{"formula": "Zn2CdTe3", "sg": "P3m1", "case": "(11-20) facet, 4.3 Å film", "xc": "PBE0@PBE", "calculated bandgap energy [eV]": 3.78}
{"formula": "ordered Hf0.25Ti0.75O2", "sg": "P2/m", "case": "substitutional Cl impurity at the O site (Cl_{O}) (site 3 of 4), 6.25% Cl", "xc": "revPBE", "M_tot per cell [μ_B]": 1, "largest atomic spin magnetic moment [μ_B]": 0.348}
{"formula": "Al6PAs2Sb3", "sg": "Pm", "case": "neutral As-site vacancy (V_{As}) (site 1 of 2), 48-atom cell", "xc": "GGA-PBEsol", "calculated HOMO-LUMO energy gap ΔEHL [eV]": 0.000}
{"formula": "Al3InC3", "sg": "P-6m2", "xc": "DFT-LDA", "remark": "doubtful: it includes the strain energy of another functional's geometry", "formation energy [eV per atom]": 0.33}